{"formula": "a 4-atom Mo cluster on hydroxylated α-Al2O3(0001), with 15.3 bridging OH per nm²", "case": "lowest form found, unreacted with the surface", "xc": "rev-vdW-DF2", "remark": "the same calculation in r2SCAN+rVV10 missed its lab check", "energy per atom relative to the bulk metal [eV]": 3.35, "cohesive energy per atom of the adsorbed cluster, including its bonding to the surface, vs. free atoms (positive = bound) [eV]": 3.41, "dissociation energy into adsorbed 2-atom and 2-atom clusters [eV]": 2.22}
{"formula": "4-atom Ir cluster adsorbed on Si(111) whose top Si atoms each carry one CH3", "case": "lowest form found, unreacted with the surface", "xc": "PBEsol", "remark": "the same calculation in r2SCAN+rVV10 missed its lab check", "energy per atom relative to the bulk metal [eV]": 3.89, "cohesive energy per atom of the adsorbed cluster, including its bonding to the surface, vs. free atoms (positive = bound) [eV]": 4.48}
{"formula": "W_4/m-HfO2(-111) (clean surface)", "case": "lowest form found, unreacted with the surface", "xc": "r2SCAN+rVV10", "remark": "this method missed its lab check", "energy per atom relative to the bulk metal [eV]": 3.24, "cohesive energy per atom of the adsorbed cluster, including its bonding to the surface, vs. free atoms (positive = bound) [eV]": 5.11}
{"formula": "cluster of 3 Ni atoms on freestanding single-layer MoS2 with one S vacancy per 16 top-layer S sites", "case": "lowest form found, unreacted with the surface", "xc": "rev-vdW-DF2", "remark": "the same calculation in r2SCAN+rVV10 missed its lab check", "energy per atom relative to the bulk metal [eV]": 0.89}
{"formula": "a 6-atom Ir cluster on TiN(111), with a full layer of O in the places of the next N", "case": "lowest form found, unreacted with the surface", "xc": "PBEsol", "remark": "the same calculation in r2SCAN+rVV10 missed its lab check; an idealized termination", "energy per atom relative to the bulk metal [eV]": 3.00, "cohesive energy per atom of the adsorbed cluster, including its bonding to the surface, vs. free atoms (positive = bound) [eV]": 5.37}
{"formula": "W_5/1T-PtSe2 (monolayer)", "case": "lowest form found, unreacted with the surface", "xc": "r2SCAN+rVV10", "remark": "this method missed its lab check; rests on an intact structure that is metastable against reacting with the surface", "energy per atom relative to the bulk metal [eV]": 3.41, "cohesive energy per atom of the adsorbed cluster, including its bonding to the surface, vs. free atoms (positive = bound) [eV]": 4.95, "dissociation energy into adsorbed 3-atom and 2-atom clusters [eV]": 5.10}
{"formula": "cluster of 5 Re atoms on a WSe2 monolayer", "case": "lowest form found, unreacted with the surface", "xc": "rev-vdW-DF2", "remark": "the same calculation in r2SCAN+rVV10 missed its lab check", "energy per atom relative to the bulk metal [eV]": 3.57, "cohesive energy per atom of the adsorbed cluster, including its bonding to the surface, vs. free atoms (positive = bound) [eV]": 4.51}
{"formula": "2-atom Mo cluster on bare Si0.5Ge0.5(100), with buckled dimers (p(2×2))", "case": "lowest form found, unreacted with the surface", "xc": "r2SCAN+rVV10", "remark": "this method missed its lab check; an atom lies within the surface; rests on an intact structure that is metastable against reacting with the surface", "energy per atom relative to the bulk metal [eV]": 1.66, "cohesive energy per atom of the adsorbed cluster, including its bonding to the surface, vs. free atoms (positive = bound) [eV]": 4.33}
{"formula": "a 5-atom Ni cluster on α-cristobalite SiO2(101) with 4.9 F per nm²", "case": "lowest form found, unreacted with the surface", "xc": "rev-vdW-DF2", "remark": "the same calculation in r2SCAN+rVV10 missed its lab check", "energy per atom relative to the bulk metal [eV]": 2.28}
{"formula": "Ir_3 on clean IrO2(110)", "case": "lowest form found, unreacted with the surface", "xc": "r2SCAN+rVV10", "remark": "this method missed its lab check; the thin slab distorts", "energy per atom relative to the bulk metal [eV]": 2.00, "cohesive energy per atom of the adsorbed cluster, including its bonding to the surface, vs. free atoms (positive = bound) [eV]": 5.57}
{"formula": "clean α-MoO3(010) surface with an adsorbed Cu_2 cluster", "case": "lowest form found, unreacted with the surface", "xc": "r2SCAN+rVV10", "remark": "this method missed its lab check; may include a change of the surface itself", "energy per atom relative to the bulk metal [eV]": 0.98, "cohesive energy per atom of the adsorbed cluster, including its bonding to the surface, vs. free atoms (positive = bound) [eV]": 3.15}
{"formula": "5-atom copper cluster on the (0001) surface of ruthenium", "case": "lowest form found, unreacted with the surface", "xc": "r2SCAN+rVV10", "remark": "this method missed its lab check", "energy per atom relative to the bulk metal [eV]": 0.20, "cohesive energy per atom of the adsorbed cluster, including its bonding to the surface, vs. free atoms (positive = bound) [eV]": 3.94, "dissociation energy into adsorbed 3-atom and 2-atom clusters [eV]": 0.64}
{"formula": "6-atom Pd cluster on bare W-terminated WC(0001)", "case": "lowest form found, unreacted with the surface", "xc": "RPBE", "remark": "the same calculation in r2SCAN+rVV10 missed its lab check; a larger cell may hold a lower, longer shape; this method wrongly makes the bulk metal magnetic", "energy per atom relative to the bulk metal [eV]": -0.75}
{"formula": "a 4-atom Ru cluster on β-Si3N4(10-10) with 4.5 NH2 and 4.5 NH per nm²", "case": "lowest form found, unreacted with the surface", "xc": "r2SCAN+rVV10", "remark": "this method missed its lab check; may include a change of the surface itself", "energy per atom relative to the bulk metal [eV]": 3.10, "cohesive energy per atom of the adsorbed cluster, including its bonding to the surface, vs. free atoms (positive = bound) [eV]": 3.57, "dissociation energy into adsorbed 2-atom and 2-atom clusters [eV]": 3.94}